Cu$_{2}$HgSnSe$_{2}$Te$_{2}$ (No. 5), indium substituting for tin (InSn), dopant: In, 16.7%
functional: r²SCAN
DOS near E$_{F}$ (about ±0.4 eV): 0.277 states/eV per atom

(001)-oriented InHBr surface (No. 12), t$_{film}$ = 13.4 Å
functional: TM
remark: doubtful: it includes the strain energy of another functional's geometry
surface energy γ: 0.1 J/m²

Ca$_{2}$AsH (No. 63), lead substituting for calcium (PbCa) (12-fold site), 1 in every 16 substituted
functional: r²SCAN
ΔE$_{sub}$: 2.8 eV

(100)-oriented Ti$_{2}$NiAl surface (No. 139), t$_{film}$ = 10.3 Å
functional: LDA
work function: 4.1 eV